Calculated properties

| compound | symmetry | case | method | closest barium–nitrogen distance, charge state -1 [Å] | Ba dopant offset from the lattice site at q = -1 [Å] |
|---|---|---|---|---|---|
| InAl<sub>7</sub>N<sub>8</sub> | Cm, no. 8 | barium replacing indium (Ba<sub>In</sub>), alloy with ordered site occupancies | hybrid DFT (HSE06) | 2.37 | 0.18 |